At the r2SCAN+rVV10 level, LiCdTeI (#160) shows a formation energy of -0.89 eV/atom.
At the DFT (r2SCAN) level, LaNb6Sn6 (Immm) shows a permittivity at 633 nm (ε1) of 1.9 and a permittivity at 633 nm (ε2) of 19.
At the r2SCAN+rVV10 level, ordered VTe1.5Se0.5 (#12) shows a mean Bader basin volume (V) of 11.0 Å³, a mean Bader basin volume (Te) of 32.3 Å³ and a mean Bader basin volume (Se) of 27.8 Å³.
According to DFT (r2SCAN), CrP (Pnma) has a shear modulus of 92.6 GPa, a Young's modulus of 205 GPa, a Poisson ratio of 0.11, a density of 4.95 g/cm³, a hydrostatic bulk modulus of 84.9 GPa and a universal anisotropy index of 0.63. Experimentally, it has a density of 5.49 g/cm³ (X-ray).
According to DFT (r2SCAN), SrPdPt2 (#166) has an interband ε2 (3 eV) of 9.7 and an interband ε2 (5 eV) of 4.9.
According to DFT (r2SCAN), HfCuGa5 (#123) has a states at the Fermi level of 0.30 per eV per atom.
At the DFT (r2SCAN) level, Hf5Sn4 (P63/mcm) shows an interband ε2 (3 eV) of 16 and an interband ε2 (5 eV) of 12.
According to r2SCAN+SOC, Al2SeSBr2 (#8) has a valence spin splitting of 6 meV, a valence spin splitting coefficient α of 0.17 eV Å and a conduction spin splitting of 0.00 meV.
At the DFT (r2SCAN) level, Cs2Sb4O11 (#12) shows a bulk over shear modulus of 1.95, a longitudinal sound speed of 5.17 km/s, a transverse sound speed of 2.85 km/s, a mean sound speed of 3.18 km/s, a Debye temperature of 374 K and a minimum lattice thermal conductivity of 0.94 W/(m K).
According to hybrid DFT (HSE06), Ba3TiAs4 (#62) has a calculated band gap of 1.03 eV.
According to r2SCAN+rVV10, C6H4Ag2N4 (#14) has a hole density of states mass of 3.4 m_e, an effective density of valence states at 300 K of 1.5e+20 per cm³ and a distance to the next valence band of 0.10 eV.
At the DFT (r2SCAN) level, CuIn2 (#70) shows a permittivity at 633 nm (ε1) of -34 and a permittivity at 633 nm (ε2) of 28.
According to DFT (r2SCAN), Be3WN4 (#31) has a nearest neighbours (Be–N) of 1.74 Å and a nearest neighbours (W–N) of 1.86 Å.
At the DFT (r2SCAN) level, Zr3NiIr2Zn2Al (Amm2) shows a formation energy of -0.74 eV/atom.
At the DFT (r2SCAN) level, MgAu2Ga2 (#194) shows a permittivity at 633 nm (ε1) of -17 and a permittivity at 633 nm (ε2) of 17.
According to r2SCAN+SOC, Ta5CrMn4 (#123) has an orbital moments (spins along c, Cr) of -0.023 μB and an orbital moments (spins along a, Cr) of -0.019 μB.
According to DFT (r2SCAN), V2Mn3Ge2 (#160) has a mean Bader charge (V) of 0.75 e, a mean Bader charge (Mn) of 0.11 e and a mean Bader charge (Ge) of -0.92 e.
At the DFT (r2SCAN) level, Zr3PtAu2Al3 (#189) shows an electrons per atom (filled shells, Al 3p) of 2.5 and a band centre from the Fermi level (filled shells, Al 3p) of -3.34 eV.
At the DFT (r2SCAN) level, TiMo3Ga2C2 (#156) shows an electrons per atom (filled shells, Ti 3d) of 2.9, a band centre from the Fermi level (filled shells, Ti 3d) of -2.77 eV, an electrons per atom (filled shells, Mo 4d) of 5.2, a band centre from the Fermi level (filled shells, Mo 4d) of -3.48 eV, an electrons per atom (filled shells, Ga 4s) of 1.1 and a band centre from the Fermi level (filled shells, Ga 4s) of -6.75 eV.
At the r2SCAN+rVV10 level, Ba5P3H (#193) shows a volume of 30.4 Å³/atom.
At the DFT (r2SCAN) level, Co4Ni (#71) shows a mean Bader charge (Co) of 0.04 e and a mean Bader charge (Ni) of -0.17 e.
At the DFT (r2SCAN) level, ScZr6Rh2 (C2/m) shows a resistivity times mean free path along worst axis of 24.8 ×10⁻¹⁶ Ω m².
According to DFT (r2SCAN), RbMnTc2O8 (#147) has a mean Bader basin volume (Rb) of 25.5 Å³, a mean Bader basin volume (Mn) of 8.9 Å³, a mean Bader basin volume (Tc) of 12.1 Å³ and a mean Bader basin volume (O) of 17.7 Å³.
At the DFT (r2SCAN) level, Rb6TeO6 (#148) shows an elastic constant (C15) of -6.6 GPa.